PET-OMat-S (machine-learned potential) gives Zr2PdN [R-3m] an elastic modulus C<sub>44</sub> of 38.06 GPa, a Poisson's ratio (Voigt–Reuss–Hill average) of 0.360, an aggregate compressional wave velocity V<sub>P</sub> of 5.230 km/s, an aggregate shear-wave velocity V<sub>S</sub> of 2.444 km/s and an elastic Debye temperature θ<sub>D</sub> of 325.5 K.
PET-OMAD-S (machine-learned potential) predicts that trigonal Ba<sub>3</sub>SSe<sub>2</sub> [P-3m1] has an elastic modulus C<sub>44</sub> of 30.87 GPa, a Poisson's ratio (Voigt–Reuss–Hill average) of 0.271, an aggregate compressional wave velocity V<sub>P</sub> of 3.751 km/s, an aggregate shear-wave velocity V<sub>S</sub> of 2.102 km/s and an elastic Debye temperature θ<sub>D</sub> of 214.8 K.
DFT (PBEsol) predicts that rhombohedral Ga<sub>2</sub>In<sub>3</sub>P<sub>2</sub>Sb<sub>3</sub> [R3m] has an elastic modulus C<sub>44</sub> of 23.73 GPa, a Poisson's ratio (Voigt–Reuss–Hill average) of 0.294, an estimated Vickers hardness (empirical correlation) of 3.758 GPa, an aggregate compressional wave velocity V<sub>P</sub> of 4.010 km/s, an aggregate shear-wave velocity V<sub>S</sub> of 2.165 km/s and an elastic Debye temperature θ<sub>D</sub> of 235.6 K.
BEEF-vdW gives cubic AuNa<sub>3</sub>O [Pm-3m] an elastic modulus C<sub>44</sub> of 19.23 GPa, a Poisson's ratio (Voigt–Reuss–Hill average) of 0.236, an aggregate compressional wave velocity V<sub>P</sub> of 3.529 km/s, an aggregate shear-wave velocity V<sub>S</sub> of 2.073 km/s and an elastic Debye temperature θ<sub>D</sub> of 252.3 K.